Calculated properties

According to PET-MAD-S 1.6 (machine-learned potential), GeSi3O8 (Cmmm) has a V/N of 8.2 Å³ per atom.
At the PET-MAD-S 1.6 (machine-learned potential) level, tetragonal Mg₂Sc₂Hf (I4/mmm) shows a V/N of 23.4 Å³ per atom.
According to GGA-PBEsol, rhombohedral TiNb₃CN₃ (R3m) has a V/N of 10.4 Å³ per atom.
According to LDA, orthorhombic Pb₃Zn₂S₂Te₃ (Imm2) has a V/N of 31.7 Å³ per atom.